Calculated properties

| formula | space group | functional | result |
|---|---|---|---|
| orthorhombic SrSeF | Immm | hybrid DFT (HSE06) | calculated smallest valence-to-conduction band separation at the same k-point 2.11 eV; calculated energy gap including spin-orbit interaction 0.50 eV; calculated minimum vertical band gap in the presence of SOC 2.07 eV |
| trigonal CoPtIrO6 | P-31c | hybrid DFT (HSE06) | calculated smallest valence-to-conduction band separation at the same k-point 0.55 eV |
| triclinic HfTe4Cl6 | P-1 | hybrid DFT (HSE06) | calculated smallest valence-to-conduction band separation at the same k-point 1.43 eV; calculated energy gap including spin-orbit interaction 1.49 eV; calculated minimum vertical band gap in the presence of SOC 1.49 eV |
| tetragonal Cs2Na(NH2)3 | P42/m | DFT (r2SCAN) | calculated smallest valence-to-conduction band separation at the same k-point 2.32 eV |
| PbYAgS3 | C2/m | hybrid DFT (HSE06) | calculated smallest valence-to-conduction band separation at the same k-point 2.00 eV; calculated energy gap including spin-orbit interaction 1.77 eV; calculated minimum vertical band gap in the presence of SOC 1.78 eV |
| monoclinic MgGa2TeO6 | C2/c | hybrid DFT (HSE06) | calculated smallest valence-to-conduction band separation at the same k-point 4.30 eV; calculated energy gap including spin-orbit interaction 4.23 eV; calculated minimum vertical band gap in the presence of SOC 4.26 eV |
| Ra2SrSc2O6 | I4/mmm | hybrid DFT (HSE06) | calculated smallest valence-to-conduction band separation at the same k-point 4.03 eV; calculated energy gap including spin-orbit interaction 4.03 eV; calculated minimum vertical band gap in the presence of SOC 4.03 eV |
| cubic ordered Sr0.75Ca0.25O | Pm-3m | GW (G0W0 from r2SCAN) | calculated smallest valence-to-conduction band separation at the same k-point 5.80 eV; Z factor at the valence band edge 0.77; quasiparticle residue at the bottom of the conduction band 0.85; calculated energy gap including spin-orbit interaction 5.78 eV; calculated minimum vertical band gap in the presence of SOC 5.78 eV |